SrBa₅S₆ [C2/m], holes by r²SCAN+SOC → maximum PF/τ at room temperature 28 ×10¹⁰ W/(m K² s), maximum PF/τ at 600 K 53 ×10¹⁰ W/(m K² s), maximum PF/τ at 900 K 65 ×10¹⁰ W/(m K² s)
Na4BeAlSi4O12Cl [I-4] by DFT (r2SCAN) → largest component of the Pockels tensor 0.34 pm/V, (n³r)_max 1.15 pm/V, max. EO figure of merit n³r/εr (εr parallel to the field) 0.24 pm/V
Fe₄Sr₂Ba₂O₁₁ [Cmmm] by r²SCAN+U → F_vib including zero-point energy at 50 K 52 meV per atom, F_vib including zero-point energy at 100 K 51 meV per atom, F_vib including zero-point energy at 200 K 40 meV per atom, F_vib including zero-point energy at 298 K 21 meV per atom, F_vib including zero-point energy at 600 K -77 meV per atom, F_vib including zero-point energy at 1000 K -265 meV per atom
Pm₂O₃ [Ia3̄], temperature: 300 K by DFT (r2SCAN) → frequency ω at which the normalized cumulative κL of 100 nm grains reaches 50% 65 1/cm, frequency ω at which the normalized cumulative κL of 100 nm grains reaches 90% 140 1/cm
ordered In₀.₂₅Al₀.₇₅As [P4̄3m], temperature: 300 K by DFT (r2SCAN) → cutoff frequency for 50% of the phonon heat transport 56 1/cm, cutoff frequency for 90% of the phonon heat transport 120 1/cm
Ba₄Si₂Te₅Se₃ [P1], electrons by HSE06+SOC → thermopower at 900 K for a doping level of 1e+18 cm⁻³ -658 μV K⁻¹, thermopower at 900 K for a doping level of 1e+19 cm⁻³ -460 μV K⁻¹, thermopower at 900 K for a doping level of 1e+20 cm⁻³ -264 μV K⁻¹, thermopower at 900 K for a doping level of 1e+21 cm⁻³ -93 μV K⁻¹
huntite-type NdGa₃B₄O₁₂ by DFT (r2SCAN) → upper limit of the phonon spectrum 1446 1/cm, frequency of the uppermost LO branch as q → 0 1446 1/cm, mean vibrational frequency 538 1/cm, Debye temperature from the mean lattice vibrational frequency 1031 K, maximum phonon gap width Δω_max 181 1/cm, ZPVE 100.0 meV per atom
ordered Hf₀.₅Zr₀.₅O₂ [P4̄m2] by DFT (r2SCAN) → position of the strongest Raman peak 307 1/cm, strongest Raman peak area as % of total spectral area 53, Raman efficiency dS/dΩ of the most intense line 300 ×10⁻⁹ per cm per sr, differential Raman cross section per unit volume summed over all lines 560 ×10⁻⁹ per cm per sr, average electronic contribution to the dielectric constant 4.90
HP-SnPdLa by DFT (r2SCAN) → ωp (E ∥ a) 1.7 eV, plasma energy along the c axis 2.8 eV
ReSm₂O₅ [P4/n], temperature: 300 K by DFT (r2SCAN) → frequency ω at which the normalized cumulative κL of 100 nm grains reaches 50% 58 1/cm, frequency ω at which the normalized cumulative κL of 100 nm grains reaches 90% 348 1/cm
anticotunnite Cs₂S, holes by r²SCAN+SOC → thermopower at 600 K for a doping level of 1e+18 cm⁻³ 766 μV K⁻¹, thermopower at 600 K for a doping level of 1e+19 cm⁻³ 567 μV K⁻¹, thermopower at 600 K for a doping level of 1e+20 cm⁻³ 370 μV K⁻¹, thermopower at 600 K for a doping level of 1e+21 cm⁻³ 180 μV K⁻¹
GaRhRuTi [F4̄3m], electrons by HSE06+SOC → thermopower at 900 K for a doping level of 1e+18 cm⁻³ 17 μV K⁻¹, thermopower at 900 K for a doping level of 1e+19 cm⁻³ 6 μV K⁻¹, thermopower at 900 K for a doping level of 1e+20 cm⁻³ -97 μV K⁻¹, thermopower at 900 K for a doping level of 1e+21 cm⁻³ -143 μV K⁻¹
AlSO₄F [C2/c], electrons by r²SCAN+SOC → thermopower at room temperature for a doping level of 1e+18 cm⁻³ -412 μV K⁻¹, thermopower at room temperature for a doping level of 1e+19 cm⁻³ -221 μV K⁻¹, thermopower at room temperature for a doping level of 1e+20 cm⁻³ -73 μV K⁻¹
ordered W₀.₈₇₅Mo₀.₁₂₅ [Im3̄m], W 4f core level, reference: tungsten, in space group 229 by DFT (r2SCAN) → Fermi-level-referenced binding energy (BE) 31.33 eV, core-level shift -0.07 eV, initial-state contribution to the core-level shift -0.05 eV, relaxation contribution to the binding energy shift -0.02 eV
ordered BaSe₀.₂₅S₀.₇₅ [Cmmm], holes by r²SCAN+SOC → thermopower at 600 K for a doping level of 1e+18 cm⁻³ 714 μV K⁻¹, thermopower at 600 K for a doping level of 1e+19 cm⁻³ 516 μV K⁻¹, thermopower at 600 K for a doping level of 1e+20 cm⁻³ 325 μV K⁻¹, thermopower at 600 K for a doping level of 1e+21 cm⁻³ 162 μV K⁻¹
SrHfGe2O7 [C2], at 600 K by DFT (r2SCAN) → median free path ℓ of the phonons that carry heat 6.3 nm, v_median of heat-carrying phonons 2.7 km/s, median τph (heat carriers) 2.0 ps